{"compound": "15R-ZnS", "space_group": "R3m", "system": "+4.5% biaxial strain in the (0001) plane", "experiment": "unstrained ZnS (cubic, F-43m): band gap 3.68 eV (298 K)", "method": "DFT-PBEsol", "computed band gap [eV]": 1.7}
{"compound": "ordered In0.5Al0.5Se", "space_group": "#122", "method": "DSH", "computed band gap [eV]": 2.2}
{"compound": "VSn3Se8", "space_group": "#164", "system": "under biaxial strain of -0.75% in the (0001) plane", "method": "HSE06+D3(BJ)", "computed band gap [eV]": 0.0}
{"compound": "InGa2Al3P6", "space_group": "#146", "system": "keeping the InGa2Al3As6 lattice", "method": "mBJ", "computed band gap [eV]": 2.0}